CH$_{3}$C(CH$_{2}$)(CH$_{3}$)N on Si-terminated Mo$_{3}$Si(110) with 14.8 N atoms per nm² preadsorbed, 1.35 nm² surface supercell / rev-vdW-DF2 (remark: the surface itself rearranges; the layer rearranges into a lower form than its reference; the layer has a lower arrangement that the search missed; may include a further rebuilding of the surface) / closest C(ads)–Si(surf) contact 1.87 angstrom / closest N(ads)–Si(surf) contact 1.71 angstrom / closest N(ads)–Mo(surf) contact 2.14 angstrom / longest carbon-carbon bond length in the adsorbate 1.57 angstrom / C-N bond length of the adsorbed species 1.49 angstrom
CH$_{3}$N(CH$_{3}$)CHCH adsorbed on the Co/Si-terminated CoSi$_{2}$(110) surface / rev-vdW-DF2 / closest C(ads)–Si(surf) contact 1.86 angstrom / closest C(ads)–Co(surf) contact 2.10 angstrom / C–C bond distance in the adsorbate 1.41 angstrom / r$_{max}$(C–N), adsorbate-internal bonds 1.46 angstrom
EtCpH adsorbed on Ni/Si-terminated NiSi(111) precovered with 1.9 (EtCp) per nm², 1.54 nm² cell, EtCpH: 1-ethylcyclopentadiene / rev-vdW-DF2 / closest C(ads)–Si(surf) contact 1.90 angstrom / closest C(ads)–Ni(surf) contact 2.10 angstrom / longest carbon-carbon bond length in the adsorbate 1.54 angstrom
cyclo[CCHCHCHCHCH] adsorbed on Ru/Si-terminated CsCl-type RuSi(110) precovered with 14.4 Si per nm², 0.97 nm² cell / rev-vdW-DF2 (remark: the surface itself rearranges) / closest C(ads)–Si(surf) contact 1.88 angstrom / longest carbon-carbon bond length in the adsorbate 1.41 angstrom